r2SCAN predicts that the recoil ejection of GeO from the surface of O-modified Ge(100) (18.8 O atoms/nm² added to the clean p(2×2) buckled-dimer surface) (collective kick of the GeO unit (shared ligands in) along the surface normal, outward, 3 Ge–O and 1 O–Ge bonds to the surface, Ge at −1.11 Å relative to the highest atom, 1.28 nm² cell, 0 K) (remark: Bader's method divides the host's own bonds unreliably) has a net Bader charge of the kicked germanium atom prior to recoil of 2.32 e and an average net atomic charge (Bader) per Ge atom bonded to it before the recoil is applied of 1.31 e.